Calculated properties

1. amorphous TiO2, reaction Ti-O + H2O → Ti-OH + H-O of one molecule with one Ti-O bond, at one 1.82 Å bond picked for a low product, with the attacked Ti bonded to 5 O, and the leaving O to 2 Ti at an angle of 146° to the bond, at the transition state: r²SCAN+rVV10 (remark: a learned potential made the glass; other bonds change too; the attacked bond doesn't fully break) net charge on the attacked Ti by Bader partitioning 2.28 e, Bader charge on the leaving O atom -1.24 e, partial charge (Bader) on the molecule's O -1.27 e, net atomic charge of the transferred H from Bader analysis 0.61 e